Relaxed structures from a DFT study of Co on Hf's site in HfZrO4 (P-1)

They can include metastable forms and reference structures, such as a clean host or a free molecule. Learned potentials proposed many of the starting structures, and made any amorphous part.

A periodic cell (CoHf11O48Zr12, charge -2, atomic moments summing to 2.9 μB), relaxed in r2SCAN with forces of up to 0.17 eV/Å left:
72
Lattice="-6.0065 5.1987 -5.2178 -6.0416 -5.2094 -5.2139 -3.3502 0.0228 10.493" pbc="T T T"
O -8.51 -0.857 -7.019
Zr -10.248 0.277 -6.772
Hf -7.32 -2.39 -6.303
Hf -7.31 2.844 -6.305
O -9.032 1.77 -6.021
O -10.923 -1.254 -5.34
O -6.335 -3.943 -5.172
O -6.235 1.284 -5.111
O -11.332 1.316 -5.049
O -8.105 -1.732 -4.423
O -8.045 3.492 -4.415
Hf -9.82 -2.808 -4.152
Hf -9.749 2.397 -4.109
Zr -6.85 -0.275 -3.689
Zr -12.03 -0.202 -3.689
O -8.591 0.883 -3.409
O -10.445 -1.35 -2.729
O -5.347 -1.348 -2.65
O -5.293 3.834 -2.737
O -10.904 1.358 -2.468
O -5.807 1.36 -2.494
O -5.964 -3.972 -2.334
O -12.741 -0.857 -1.769
O -7.651 -0.901 -1.786
O -2.466 -0.842 -1.793
O -7.642 4.297 -1.799
Zr -9.34 0.231 -1.502
Zr -4.232 0.2 -1.533
Zr -14.477 0.284 -1.46
Hf -6.429 -2.396 -1.086
Hf -6.433 2.838 -1.095
O -8.202 -3.435 -0.79
O -8.144 1.735 -0.781
O -3.051 1.779 -0.844
O -10.029 -1.258 -0.103
O -4.864 -1.261 -0.08
O -10.47 1.306 0.145
O -5.354 1.285 0.115
O -12.329 -1.747 0.844
O -7.205 -1.722 0.829
O -7.171 3.469 0.823
Hf -8.941 -2.784 1.103
Hf -8.908 2.413 1.11
Zr -6.008 -0.21 1.534
Zr -0.816 -0.138 1.504
Zr -11.216 -0.167 1.562
O -7.773 -4.329 1.774
O -12.93 0.877 1.82
O -7.742 0.894 1.81
O -2.621 0.888 1.778
O -9.553 -1.317 2.519
O -4.429 -1.345 2.509
O -9.529 3.874 2.527
O -10.055 -3.796 2.737
O -4.92 1.375 2.73
O -10.051 1.395 2.763
O -6.723 -0.828 3.457
Zr -8.478 0.242 3.735
Zr -3.315 0.242 3.706
Hf -5.548 2.836 4.146
Hf -5.567 -2.364 4.165
O -7.244 -3.45 4.316
O -7.276 1.775 4.43
O -9.121 -1.23 5.135
O -3.929 -1.246 5.121
O -9.067 3.954 5.15
O -4.473 1.301 5.344
O -6.225 -1.697 6.04
Co -7.9 -2.671 6.181
Hf -8.023 2.409 6.347
Zr -5.107 -0.199 6.757
O -6.865 0.877 7.032

A periodic cell (CoHf11O48Zr12, charge +2, atomic moments summing to 1 μB), relaxed in r2SCAN with forces of up to 0.34 eV/Å left:
72
Lattice="-6.0065 5.1987 -5.2178 -6.0416 -5.2094 -5.2139 -3.3502 0.0228 10.493" pbc="T T T"
O -8.582 -0.808 -7.139
Zr -10.329 0.157 -6.566
Hf -7.437 -2.356 -6.333
Hf -7.363 2.798 -6.266
O -9.058 1.689 -5.993
O -10.967 -1.307 -5.268
O -6.233 1.276 -5.109
O -6.252 -3.799 -5.033
O -11.374 1.263 -4.996
O -8.193 -1.674 -4.506
O -8.094 3.481 -4.41
Hf -9.849 -2.84 -4.1
Hf -9.779 2.384 -4.111
Zr -6.915 -0.262 -3.715
Zr -12.079 -0.231 -3.63
O -8.627 0.878 -3.378
O -5.403 -1.563 -2.916
O -10.478 -1.371 -2.68
O -5.293 3.796 -2.679
O -5.802 1.297 -2.484
O -10.943 1.347 -2.443
O -5.829 -4.076 -2.313
O -7.598 -0.922 -1.797
O -2.5 -0.886 -1.809
O -7.682 4.254 -1.78
O -12.747 -0.794 -1.678
Zr -9.321 0.196 -1.501
Zr -4.236 0.182 -1.519
Zr -14.515 0.213 -1.418
Hf -6.436 -2.47 -1.119
Hf -6.477 2.777 -1.062
O -8.168 -3.506 -0.752
O -3.07 1.724 -0.836
O -8.186 1.722 -0.746
O -4.9 -1.307 -0.171
O -9.99 -1.28 -0.066
O -10.511 1.266 0.129
O -5.361 1.259 0.145
O -7.184 -1.754 0.836
O -7.236 3.472 0.849
O -12.369 -1.649 0.865
Hf -8.883 -2.811 1.111
Hf -8.932 2.398 1.137
Zr -11.031 -0.242 1.526
Zr -6.026 -0.226 1.534
Zr -0.862 -0.194 1.589
O -12.797 1.764 1.652
O -7.761 0.867 1.83
O -2.593 0.919 1.847
O -7.789 -4.323 1.892
O -9.58 -1.353 2.519
O -4.45 -1.362 2.514
O -9.526 3.869 2.584
O -10.12 -3.859 2.799
O -10.075 1.369 2.752
O -4.927 1.353 2.768
O -6.708 -0.838 3.561
Zr -3.356 0.226 3.737
Zr -8.43 0.287 3.744
Hf -5.542 -2.431 4.101
Hf -5.543 2.838 4.179
O -7.438 -3.278 4.41
O -7.286 1.823 4.446
O -9.158 -1.246 5.086
O -4.171 -1.276 5.208
O -9.13 3.985 5.21
O -4.459 1.319 5.39
Co -8.167 -2.588 5.977
O -6.362 -2.172 6.302
Hf -8.029 2.406 6.366
Zr -5.061 -0.114 6.867
O -6.886 0.787 6.975

A periodic cell (CoHf11O48Zr12, charge +3), relaxed in HSE06 with forces of up to 0.33 eV/Å left:
72
Lattice="-6.0065 5.1987 -5.2178 -6.0416 -5.2094 -5.2139 -3.3502 0.0228 10.493" pbc="T T T"
O -8.568 -0.894 -7.132
Zr -10.263 0.167 -6.667
Hf -7.368 -2.274 -6.327
Hf -7.319 2.818 -6.332
O -9.036 1.678 -6.052
O -10.927 -1.297 -5.31
O -11.378 1.253 -5.103
O -6.228 1.401 -5.097
O -6.136 -3.932 -5.016
O -8.159 -1.668 -4.465
O -8.148 3.544 -4.506
Hf -9.815 2.402 -4.184
Hf -9.802 -2.817 -4.088
Zr -6.957 -0.141 -3.814
O -4.391 -1.867 -3.749
Zr -12.031 -0.241 -3.682
O -8.611 0.931 -3.42
O -5.222 -1.313 -2.847
O -10.453 -1.349 -2.707
O -5.358 3.845 -2.692
O -5.732 -3.838 -2.528
O -10.899 1.334 -2.508
O -5.743 1.311 -2.476
O -2.551 -0.966 -1.956
O -7.531 -0.889 -1.885
O -12.735 -0.866 -1.768
O -7.706 4.247 -1.813
Zr -14.41 0.19 -1.453
Zr -9.296 0.205 -1.531
Zr -4.163 0.277 -1.476
Hf -6.479 -2.421 -1.065
Hf -6.449 2.786 -1.064
O -8.177 1.716 -0.76
O -8.121 -3.547 -0.728
O -2.937 1.66 -0.735
O -4.896 -1.263 -0.177
O -9.952 -1.266 -0.116
O -10.504 1.269 0.112
O -5.326 1.292 0.153
O -12.301 -1.696 0.819
O -7.181 -1.694 0.788
O -7.261 3.551 0.787
Hf -8.853 -2.789 1.129
Hf -8.93 2.392 1.12
Zr -11.031 -0.257 1.481
Zr -6.016 -0.19 1.54
Zr -0.952 -0.287 1.577
O -12.979 0.724 1.782
O -7.718 0.913 1.83
O -2.562 0.933 1.91
O -7.65 -4.212 1.967
O -9.561 -1.333 2.474
O -4.444 -1.346 2.496
O -9.484 3.913 2.563
O -10.062 1.373 2.728
O -10.015 -3.844 2.836
O -4.902 1.328 2.777
O -6.775 -0.925 3.476
Zr -3.361 0.225 3.733
Zr -8.441 0.283 3.738
Hf -5.555 -2.463 4.034
Hf -5.522 2.82 4.163
O -7.244 1.753 4.476
O -7.243 -3.433 4.722
O -9.341 -1.033 5.023
O -9.12 4.004 5.178
O -4.357 -1.292 5.258
O -4.382 1.317 5.39
Co -8.084 -3.424 6.363
Hf -7.997 2.436 6.361
Zr -5.003 -0.02 6.909
O -6.789 0.905 7.065

A periodic cell (CoHf11O48Zr12, charge +2, net moment 1 μB), relaxed in HSE06 with forces of up to 0.40 eV/Å left:
72
Lattice="-6.0065 5.1987 -5.2178 -6.0416 -5.2094 -5.2139 -3.3502 0.0228 10.493" pbc="T T T"
O -8.553 -0.89 -7.096
Zr -10.242 0.192 -6.709
Hf -7.346 -2.316 -6.31
Hf -7.315 2.818 -6.321
O -9.037 1.705 -6.037
O -10.934 -1.284 -5.32
O -6.234 -3.972 -5.098
O -11.371 1.259 -5.11
O -6.229 1.364 -5.105
O -8.11 3.503 -4.459
O -8.136 -1.697 -4.442
Hf -9.797 2.391 -4.165
Hf -9.813 -2.81 -4.108
Zr -6.917 -0.18 -3.803
Zr -12.042 -0.234 -3.686
O -4.207 -1.892 -3.625
O -8.607 0.896 -3.423
O -5.197 -1.313 -2.823
O -10.459 -1.346 -2.714
O -5.353 3.856 -2.709
O -5.763 -3.842 -2.545
O -10.9 1.33 -2.506
O -5.755 1.332 -2.482
O -7.513 -0.879 -1.864
O -12.744 -0.861 -1.767
O -2.482 -0.869 -1.847
O -7.691 4.279 -1.806
Zr -14.438 0.209 -1.454
Zr -9.288 0.2 -1.532
Zr -4.184 0.274 -1.473
Hf -6.452 -2.421 -1.072
Hf -6.451 2.808 -1.076
O -8.13 -3.521 -0.758
O -8.185 1.731 -0.773
O -2.994 1.717 -0.772
O -9.967 -1.262 -0.117
O -4.882 -1.26 -0.148
O -10.503 1.266 0.115
O -5.347 1.289 0.148
O -12.304 -1.717 0.828
O -7.179 -1.7 0.787
O -7.26 3.544 0.791
Hf -8.869 -2.781 1.112
Hf -8.932 2.386 1.12
Zr -0.935 -0.259 1.543
Zr -11.083 -0.238 1.505
Zr -6.015 -0.199 1.541
O -12.915 0.815 1.82
O -7.722 0.905 1.824
O -7.665 -4.216 1.946
O -2.6 0.906 1.875
O -4.442 -1.351 2.508
O -9.567 -1.33 2.481
O -9.496 3.906 2.551
O -10.051 1.376 2.737
O -10.027 -3.838 2.782
O -4.911 1.338 2.769
O -6.772 -0.924 3.473
Zr -3.36 0.226 3.723
Zr -8.45 0.26 3.739
Hf -5.575 -2.477 4.043
Hf -5.536 2.827 4.162
O -7.25 1.745 4.466
O -7.272 -3.436 4.69
O -9.298 -1.084 5.048
O -9.097 3.969 5.168
O -4.374 -1.303 5.261
O -4.389 1.308 5.375
Co -8.133 -3.404 6.34
Hf -8.007 2.43 6.355
Zr -5.032 -0.032 6.899
O -6.811 0.886 7.057

A periodic cell (CoHf11O48Zr12, charge +1, net moment 2 μB), relaxed in HSE06 with forces of up to 0.20 eV/Å left:
72
Lattice="-6.0065 5.1987 -5.2178 -6.0416 -5.2094 -5.2139 -3.3502 0.0228 10.493" pbc="T T T"
O -8.585 -0.856 -7.112
Zr -10.327 0.197 -6.633
Hf -7.389 -2.374 -6.316
Hf -7.357 2.808 -6.29
O -9.063 1.695 -6.027
O -10.941 -1.282 -5.295
O -6.228 1.229 -5.11
O -6.156 -3.802 -4.987
O -11.348 1.27 -4.992
O -8.138 -1.669 -4.491
O -8.091 3.492 -4.436
Hf -9.83 -2.825 -4.1
Hf -9.77 2.381 -4.096
Zr -6.876 -0.289 -3.687
Zr -12.058 -0.217 -3.633
O -8.593 0.883 -3.366
O -5.349 -1.563 -2.866
O -10.479 -1.349 -2.683
O -5.313 3.812 -2.704
O -5.799 1.281 -2.47
O -10.917 1.343 -2.413
O -5.947 -4.098 -2.251
O -7.623 -0.941 -1.822
O -2.533 -0.909 -1.839
O -7.706 4.229 -1.824
O -12.794 -0.859 -1.746
Zr -9.326 0.215 -1.496
Zr -4.216 0.204 -1.505
Zr -14.518 0.225 -1.432
Hf -6.454 -2.457 -1.092
Hf -6.468 2.796 -1.065
O -3.016 1.692 -0.775
O -8.19 -3.524 -0.716
O -8.152 1.684 -0.727
O -4.907 -1.287 -0.157
O -10.024 -1.262 -0.064
O -5.338 1.272 0.148
O -10.494 1.281 0.166
O -7.226 -1.71 0.802
O -12.398 -1.615 0.831
O -7.221 3.515 0.817
Hf -8.916 -2.822 1.135
Hf -8.92 2.405 1.137
Zr -11.092 -0.227 1.541
Zr -6.029 -0.234 1.517
Zr -0.864 -0.184 1.581
O -13.022 1.212 1.749
O -7.73 -4.267 1.933
O -7.724 0.913 1.866
O -2.575 0.928 1.857
O -9.601 -1.329 2.528
O -4.454 -1.337 2.492
O -9.564 3.878 2.55
O -10.081 -3.868 2.829
O -10.063 1.354 2.764
O -4.904 1.354 2.768
O -6.756 -0.885 3.42
Zr -3.342 0.228 3.728
Zr -8.427 0.259 3.732
Hf -5.552 -2.367 4.151
Hf -5.55 2.84 4.176
O -7.338 -3.397 4.518
O -7.264 1.751 4.48
O -9.031 -1.316 5.135
O -4.061 -1.267 5.153
O -9.144 3.99 5.177
O -4.476 1.294 5.405
O -6.423 -1.69 6.024
Co -8.014 -2.627 6.051
Hf -8.035 2.399 6.368
Zr -5.157 -0.201 6.798
O -6.832 0.929 7.097

A periodic cell (CoHf11O48Zr12, net moment 1 μB), relaxed in HSE06 with forces of up to 0.12 eV/Å left:
72
Lattice="-6.0065 5.1987 -5.2178 -6.0416 -5.2094 -5.2139 -3.3502 0.0228 10.493" pbc="T T T"
O -8.586 -0.848 -7.095
Zr -10.309 0.269 -6.736
Hf -7.366 -2.366 -6.316
Hf -7.35 2.804 -6.298
O -9.061 1.718 -6.002
O -10.94 -1.252 -5.331
O -6.235 1.215 -5.109
O -6.133 -3.845 -5.032
O -11.349 1.291 -5.016
O -8.115 -1.688 -4.478
O -8.075 3.499 -4.425
Hf -9.825 -2.813 -4.128
Hf -9.753 2.376 -4.094
Zr -6.845 -0.307 -3.675
Zr -12.049 -0.206 -3.66
O -8.58 0.876 -3.368
O -5.331 -1.491 -2.757
O -10.479 -1.345 -2.71
O -5.337 3.818 -2.726
O -5.798 1.298 -2.473
O -10.912 1.345 -2.431
O -5.993 -4.047 -2.272
O -12.784 -0.855 -1.755
O -7.645 -0.929 -1.811
O -2.518 -0.899 -1.833
O -7.699 4.258 -1.814
Zr -9.33 0.216 -1.496
Zr -4.232 0.183 -1.516
Zr -14.51 0.22 -1.442
Hf -6.45 -2.428 -1.078
Hf -6.455 2.819 -1.076
O -3.017 1.704 -0.801
O -8.216 -3.482 -0.727
O -8.159 1.704 -0.739
O -4.898 -1.265 -0.107
O -10.054 -1.239 -0.071
O -5.342 1.281 0.137
O -10.492 1.308 0.164
O -12.379 -1.691 0.838
O -7.231 -1.7 0.819
O -7.211 3.515 0.819
Hf -8.943 -2.791 1.14
Hf -8.914 2.394 1.14
Zr -11.23 -0.156 1.536
Zr -6.018 -0.223 1.532
Zr -0.848 -0.167 1.555
O -2.589 0.921 1.834
O -13.023 1.052 1.752
O -7.738 -4.264 1.911
O -7.723 0.903 1.857
O -9.621 -1.313 2.536
O -4.442 -1.34 2.512
O -9.56 3.883 2.542
O -10.084 -3.862 2.809
O -10.052 1.365 2.768
O -4.909 1.356 2.759
O -6.747 -0.877 3.431
Zr -8.453 0.228 3.733
Zr -3.33 0.245 3.722
Hf -5.527 -2.362 4.146
Hf -5.56 2.833 4.169
O -7.276 -3.446 4.501
O -7.285 1.749 4.457
O -9.024 -1.323 5.158
O -4.052 -1.244 5.157
O -9.132 3.963 5.154
O -4.487 1.298 5.399
O -6.409 -1.739 6.025
Co -7.916 -2.728 6.061
Hf -8.039 2.391 6.356
Zr -5.153 -0.197 6.797
O -6.851 0.892 7.073

A periodic cell (CoHf11O48Zr12, charge -1, net moment 4 μB), relaxed in HSE06 with forces of up to 0.15 eV/Å left:
72
Lattice="-6.0065 5.1987 -5.2178 -6.0416 -5.2094 -5.2139 -3.3502 0.0228 10.493" pbc="T T T"
O -8.558 -0.883 -7.041
Zr -10.273 0.241 -6.728
Hf -7.341 -2.392 -6.281
Hf -7.339 2.819 -6.287
O -9.055 1.725 -5.996
O -10.938 -1.269 -5.32
O -6.245 -3.908 -5.087
O -6.246 1.283 -5.087
O -11.361 1.277 -5.043
O -8.131 -1.722 -4.416
O -8.077 3.497 -4.405
Hf -9.834 -2.827 -4.125
Hf -9.779 2.384 -4.096
Zr -6.869 -0.28 -3.695
Zr -12.052 -0.216 -3.664
O -8.604 0.875 -3.38
O -5.33 -1.381 -2.717
O -10.481 -1.348 -2.705
O -5.326 3.843 -2.719
O -5.807 1.333 -2.476
O -5.891 -3.939 -2.392
O -10.925 1.344 -2.443
O -12.79 -0.877 -1.77
O -7.656 -0.908 -1.798
O -2.514 -0.879 -1.809
O -7.657 4.304 -1.792
Zr -9.348 0.218 -1.495
Zr -4.246 0.194 -1.515
Zr -14.502 0.254 -1.439
Hf -6.444 -2.405 -1.09
Hf -6.456 2.823 -1.075
O -8.2 -3.478 -0.76
O -8.174 1.723 -0.762
O -3.045 1.716 -0.79
O -10.044 -1.261 -0.085
O -4.893 -1.273 -0.091
O -5.369 1.266 0.135
O -10.491 1.282 0.171
O -12.36 -1.707 0.84
O -7.222 -1.717 0.818
O -7.207 3.491 0.826
Hf -8.943 -2.807 1.122
Hf -8.924 2.394 1.133
Zr -6.031 -0.227 1.541
Zr -0.851 -0.162 1.534
Zr -11.193 -0.199 1.566
O -7.74 0.891 1.844
O -2.609 0.891 1.831
O -7.75 -4.299 1.863
O -12.93 0.919 1.853
O -9.598 -1.327 2.519
O -4.454 -1.34 2.522
O -9.568 3.87 2.541
O -10.065 -3.845 2.783
O -10.057 1.36 2.785
O -4.922 1.351 2.757
O -6.769 -0.875 3.438
Zr -3.336 0.23 3.726
Zr -8.486 0.23 3.757
Hf -5.586 -2.375 4.18
Hf -5.566 2.83 4.165
O -7.274 -3.48 4.471
O -7.284 1.736 4.468
O -4.021 -1.258 5.146
O -9.174 -1.209 5.125
O -9.113 3.967 5.161
O -4.477 1.281 5.378
O -6.36 -1.698 6.055
Co -7.896 -2.835 6.288
Hf -8.039 2.404 6.367
Zr -5.152 -0.215 6.787
O -6.848 0.906 7.086

A periodic cell (CoHf11O48Zr12, charge -2, net moment 3 μB), relaxed in HSE06 with forces of up to 0.16 eV/Å left:
72
Lattice="-6.0065 5.1987 -5.2178 -6.0416 -5.2094 -5.2139 -3.3502 0.0228 10.493" pbc="T T T"
O -8.544 -0.891 -7.014
Zr -10.25 0.258 -6.758
Hf -7.332 -2.408 -6.28
Hf -7.332 2.83 -6.287
O -9.047 1.737 -5.986
O -10.939 -1.262 -5.322
O -6.331 -3.954 -5.141
O -6.25 1.282 -5.083
O -11.359 1.289 -5.047
O -8.128 -1.73 -4.402
O -8.069 3.495 -4.397
Hf -9.834 -2.824 -4.13
Hf -9.78 2.386 -4.09
Zr -6.876 -0.276 -3.682
Zr -12.048 -0.211 -3.67
O -8.603 0.88 -3.375
O -10.478 -1.35 -2.711
O -5.366 -1.33 -2.66
O -5.323 3.845 -2.724
O -5.812 1.349 -2.474
O -5.915 -3.942 -2.386
O -10.922 1.338 -2.447
O -12.785 -0.886 -1.777
O -7.684 -0.914 -1.79
O -2.504 -0.863 -1.791
O -7.652 4.306 -1.792
Zr -9.359 0.222 -1.487
Zr -4.25 0.194 -1.518
Zr -14.492 0.274 -1.444
Hf -6.447 -2.401 -1.084
Hf -6.45 2.832 -1.075
O -8.207 -3.473 -0.769
O -8.162 1.717 -0.762
O -3.066 1.74 -0.805
O -10.044 -1.27 -0.095
O -4.889 -1.27 -0.074
O -5.372 1.262 0.136
O -10.474 1.275 0.171
O -12.346 -1.739 0.848
O -7.224 -1.718 0.823
O -7.194 3.48 0.83
Hf -8.955 -2.806 1.121
Hf -8.923 2.395 1.13
Zr -0.842 -0.15 1.52
Zr -11.219 -0.185 1.584
Zr -6.031 -0.229 1.55
O -7.759 -4.319 1.826
O -7.738 0.889 1.845
O -2.622 0.881 1.819
O -12.881 0.867 1.885
O -9.583 -1.326 2.53
O -4.458 -1.343 2.528
O -9.562 3.867 2.543
O -10.055 -3.827 2.76
O -4.926 1.35 2.752
O -10.045 1.366 2.793
O -6.768 -0.868 3.443
Zr -3.335 0.225 3.725
Zr -8.494 0.222 3.76
Hf -5.607 -2.382 4.212
Hf -5.568 2.827 4.163
O -7.27 -3.498 4.421
O -7.288 1.734 4.463
O -3.962 -1.26 5.131
O -9.187 -1.202 5.136
O -9.094 3.956 5.16
O -4.48 1.275 5.365
O -6.27 -1.691 6.055
Co -7.999 -2.766 6.288
Hf -8.036 2.399 6.367
Zr -5.146 -0.235 6.77
O -6.857 0.891 7.081

A periodic cell (CoHf11O48Zr12, charge -3, net moment 2 μB), relaxed in HSE06:
72
Lattice="-6.0065 5.1987 -5.2178 -6.0416 -5.2094 -5.2139 -3.3502 0.0228 10.493" pbc="T T T"
O -8.531 -0.884 -6.993
Zr -10.244 0.269 -6.767
Hf -7.326 -2.402 -6.271
Hf -7.33 2.839 -6.268
O -9.048 1.752 -5.984
O -10.942 -1.249 -5.317
O -6.421 -4.003 -5.193
O -6.249 1.295 -5.07
O -11.35 1.3 -5.022
O -8.121 -1.741 -4.383
O -8.057 3.495 -4.379
Hf -9.831 -2.822 -4.129
Hf -9.771 2.39 -4.073
Zr -6.864 -0.286 -3.663
Zr -12.055 -0.206 -3.669
O -8.589 0.879 -3.373
O -10.48 -1.354 -2.708
O -5.314 3.848 -2.712
O -5.404 -1.268 -2.565
O -10.899 1.337 -2.453
O -5.812 1.371 -2.468
O -5.961 -3.979 -2.309
O -12.776 -0.873 -1.762
O -7.716 -0.929 -1.776
O -2.493 -0.847 -1.768
O -7.655 4.301 -1.776
Zr -9.361 0.22 -1.485
Zr -4.253 0.188 -1.508
Zr -14.515 0.259 -1.458
Hf -6.442 -2.394 -1.064
Hf -6.451 2.836 -1.069
O -8.227 -3.445 -0.781
O -8.166 1.718 -0.76
O -3.087 1.773 -0.812
O -10.046 -1.269 -0.088
O -4.874 -1.265 -0.033
O -5.375 1.26 0.142
O -10.489 1.281 0.17
O -12.329 -1.763 0.865
O -7.212 -1.736 0.857
O -7.168 3.441 0.853
Hf -8.955 -2.812 1.12
Hf -8.926 2.4 1.129
Zr -0.823 -0.13 1.532
Zr -11.213 -0.195 1.6
Zr -6.03 -0.22 1.568
O -7.814 -4.402 1.734
O -7.753 0.876 1.832
O -2.628 0.876 1.817
O -12.885 0.803 1.871
O -9.566 -1.329 2.537
O -4.462 -1.346 2.554
O -9.558 3.859 2.562
O -10.057 -3.811 2.744
O -10.051 1.374 2.798
O -4.927 1.355 2.751
O -6.743 -0.804 3.481
Zr -3.329 0.228 3.734
Zr -8.501 0.235 3.767
O -7.282 -3.452 4.126
Hf -5.623 -2.365 4.221
Hf -5.568 2.828 4.167
O -7.301 1.76 4.458
O -9.217 -1.16 5.123
O -3.905 -1.244 5.149
O -9.079 3.949 5.181
O -4.492 1.276 5.357
Co -7.922 -2.895 6.016
O -6.203 -1.701 6.072
Hf -8.033 2.405 6.378
Zr -5.141 -0.232 6.777
O -6.874 0.871 7.074

A periodic cell (CoHf11O48Zr12, charge -5), relaxed in HSE06:
72
Lattice="-6.0065 5.1987 -5.2178 -6.0416 -5.2094 -5.2139 -3.3502 0.0228 10.493" pbc="T T T"
O -8.556 -0.862 -6.99
Zr -10.255 0.275 -6.675
Hf -7.32 -2.38 -6.3
Hf -7.323 2.853 -6.249
O -9.042 1.764 -5.926
O -10.943 -1.242 -5.283
O -6.552 -4.02 -5.217
O -11.349 1.317 -4.989
O -6.258 1.315 -5.049
O -8.138 -1.729 -4.371
O -8.061 3.516 -4.346
Hf -9.825 -2.818 -4.115
Hf -9.769 2.421 -4.038
Zr -6.868 -0.278 -3.667
Zr -12.06 -0.203 -3.652
O -8.602 0.889 -3.355
O -10.467 -1.343 -2.701
O -5.3 3.865 -2.684
O -5.438 -1.228 -2.537
O -5.819 1.391 -2.466
O -10.931 1.333 -2.408
O -5.982 -3.974 -2.264
O -12.778 -0.898 -1.802
O -7.732 -0.926 -1.761
O -2.503 -0.829 -1.735
O -7.649 4.322 -1.748
Zr -9.355 0.235 -1.463
Zr -4.258 0.196 -1.505
Zr -14.471 0.298 -1.405
Hf -6.456 -2.383 -1.055
Hf -6.442 2.849 -1.068
O -8.248 -3.42 -0.769
O -8.118 1.732 -0.776
O -3.127 1.814 -0.825
O -10.064 -1.266 -0.107
O -4.877 -1.268 -0.031
O -10.327 1.287 0.195
O -5.373 1.256 0.156
O -12.322 -1.788 0.895
O -7.207 -1.73 0.885
O -7.144 3.433 0.853
Hf -8.964 -2.802 1.164
Hf -8.903 2.425 1.155
Zr -11.312 -0.108 1.533
Zr -0.801 -0.095 1.53
Zr -6.017 -0.218 1.606
O -7.825 -4.433 1.688
O -7.739 0.889 1.842
O -2.626 0.89 1.834
O -12.934 0.898 2.043
O -9.586 -1.28 2.503
O -4.418 -1.309 2.528
O -9.581 3.854 2.585
O -10.111 -3.787 2.711
O -10.063 1.39 2.816
O -4.922 1.38 2.757
O -6.675 -0.709 3.532
Zr -8.506 0.228 3.762
Zr -3.345 0.222 3.755
O -7.616 -3.077 3.869
Hf -5.57 2.833 4.175
Hf -5.733 -2.455 4.323
O -7.326 1.792 4.462
O -9.3 -1.097 5.104
O -3.899 -1.236 5.171
O -9.103 3.922 5.215
O -4.504 1.277 5.356
Co -7.336 -3.697 5.623
O -6.208 -1.705 6.127
Hf -8.043 2.421 6.39
Zr -5.134 -0.233 6.788
O -6.895 0.857 7.071

A periodic cell (CoHf11O48Zr12, charge -4, net moment 1 μB), relaxed in HSE06 with forces of up to 0.11 eV/Å left:
72
Lattice="-6.0065 5.1987 -5.2178 -6.0416 -5.2094 -5.2139 -3.3502 0.0228 10.493" pbc="T T T"
O -8.509 -0.887 -7.024
Zr -10.257 0.338 -6.838
Hf -7.314 -2.395 -6.283
Hf -7.325 2.828 -6.256
O -8.919 1.657 -5.881
O -6.491 -4.061 -5.283
O -10.964 -1.241 -5.299
O -6.219 1.323 -5.057
O -11.362 1.308 -5.036
O -8.135 -1.747 -4.384
O -8.063 3.487 -4.379
Hf -9.85 -2.807 -4.138
Hf -9.779 2.386 -4.087
Zr -6.907 -0.25 -3.703
Zr -12.042 -0.204 -3.67
O -8.598 0.897 -3.338
Co -4.395 -2.74 -3.192
O -10.471 -1.351 -2.704
O -5.324 3.867 -2.727
O -5.42 -1.16 -2.618
O -5.801 1.404 -2.465
O -6.102 -3.982 -2.431
O -10.916 1.331 -2.449
O -12.775 -0.879 -1.769
O -7.7 -0.914 -1.78
O -2.476 -0.829 -1.752
O -7.674 4.292 -1.785
Zr -9.344 0.225 -1.477
Zr -4.234 0.227 -1.5
Hf -6.382 -2.409 -1.107
Hf -6.445 2.862 -1.076
O -8.21 -3.468 -0.797
O -8.156 1.729 -0.756
O -3.113 1.811 -0.835
O -10.032 -1.28 -0.095
O -4.836 -1.251 -0.052
O -5.385 1.262 0.138
O -10.467 1.268 0.169
O -7.182 -1.74 0.836
O -12.31 -1.778 0.857
O -7.185 3.459 0.853
Hf -8.928 -2.816 1.086
Hf -8.921 2.4 1.126
Zr -0.852 -0.134 1.477
Zr -11.176 -0.229 1.6
Zr -6.02 -0.23 1.556
O -7.792 -4.38 1.751
O -12.831 0.785 1.797
O -2.687 0.849 1.777
O -7.742 0.874 1.825
O -9.52 -1.335 2.515
O -4.469 -1.349 2.543
O -9.56 3.865 2.544
O -10.054 -3.798 2.695
O -4.946 1.363 2.745
O -10.032 1.374 2.797
O -6.746 -0.824 3.483
Zr -3.337 0.22 3.713
Zr -8.515 -4.917 3.762
Zr -8.493 0.236 3.768
O -7.308 -3.474 4.24
Hf -5.57 2.831 4.159
Hf -5.676 -2.402 4.256
O -7.286 1.751 4.456
O -3.936 -1.247 5.147
O -9.285 -1.111 5.09
O -9.055 3.937 5.165
O -4.482 1.267 5.336
O -6.216 -1.726 6.11
Hf -8.028 2.42 6.388
Zr -5.127 -0.228 6.77
O -6.857 0.878 7.073
